r2SCAN meta-GGA run on Al2In2N3P(11-20) in P3m1, No. 156, 6.8 Å thick finished: electron affinity = 4.00 eV
HSE06 hybrid DFT run on platinum boride (Pt2B) in P63/mmc, No. 194, point defect Te_B, site fraction 1/8 finished: density of states within about 0.4 eV of the Fermi level = 0.303 states/eV per atom
r2SCAN meta-GGA run on Pt3Cu5 in Cmmm finished: lattice constant a = 7.233 Å, lattice constant b = 7.578 Å, lattice constant c = 3.802 Å
SG4 run on Ag-Cu compound AgCu3 in P4/nmm, No. 129, (100) facet, 8.2 Å thick finished: density of states within about 0.2 eV of the Fermi level = 0.336 states/eV per atom
r2SCAN meta-GGA run on manganese rhodium germanide (Mn2Rh3Ge) in P-3m1, No. 164, (11-20) facet, 6.4 Å thick finished: net magnetic moment = 1.60 μB/atom
r2SCAN meta-GGA run on titanium niobium molybdenum nitride (Ti2NbMo3N6) in R3, No. 146, point defect B_N (site 1 of 2), site fraction 1/24 finished: density of states within about 0.4 eV of the Fermi level = 0.329 states/eV per atom
rVV10 run on Nb3TeI7 in P3m1, No. 156 finished: mean electron effective mass = 0.84 m_e
MS-PBEl run on Zr3TiVGe3 in P-31m finished: density of states within about 0.4 eV of the Fermi level = 0.547 states/eV per atom